With r²SCAN+rVV10, we obtain for HgGeSe (P2_1/m) a shear modulus of 11 GPa and a Young's modulus of 30 GPa.
With r²SCAN+U, we obtain for Ni3(PO4)(P2O7) (P2_1/c) a shear modulus of 44 GPa and a Young's modulus of 107 GPa.
With DFT (r2SCAN), we obtain for Zr3Mo3P2N (P-62m) a shear modulus of 119 GPa and a Young's modulus of 301 GPa.
With DFT (r2SCAN), we obtain for ScRu4Sn3 (Im-3m) a shear modulus of 98 GPa and a Young's modulus of 253 GPa.
With r²SCAN+rVV10, we obtain for zinc-blende MgSe (F-43m) a shear modulus of 17 GPa and a Young's modulus of 46 GPa.
With DFT (r2SCAN), we obtain for LiMgIrSn (F-43m) a shear modulus of 50 GPa and a Young's modulus of 130 GPa.
With DFT (r2SCAN), we obtain for Nb7B4C4 (Immm) a shear modulus of 199 GPa and a Young's modulus of 487 GPa.
Calculations on YCu2O4 (C2/c) with r²SCAN+U yield a shear modulus of 72 GPa and a Young's modulus of 191 GPa.